First-principles data

Cs2LiAsS4 (Fddd, orthorhombic) by r2SCAN+rVV10 -> magnetization M 0.00 μB per atom
thallium lutetium scandium oxide (TlLu6Sc5O18) (P2_1/c, monoclinic) by r2SCAN -> magnetization M 0.00 μB per atom
cesium gold fluoride (Cs4Au3F) (I-4m2, tetragonal) by r2SCAN+rVV10 -> magnetization M 0.00 μB per atom
europium nickel phosphide (EuNi2P2) (I4/mmm, tetragonal) by r2SCAN -> shear modulus 78 GPa, elastic modulus 191 GPa